Simulation summary

Within GGA-PBE, Mo3MnN4 [P2/m] is found to have an average of the 6 shortest interatomic distances from the Mn site of 2.097 Å.
Na₂MnFeF₆ [#12] was studied in GGA-PBE (remark: not the ground state), where its average of the 6 shortest interatomic distances from the Mn site equals 2.142 Å.
alpha-NaMnO2 [C2/m] was studied in r²SCAN (remark: not the ground state), where its average of the 6 shortest interatomic distances from the Mn site equals 2.090 Å.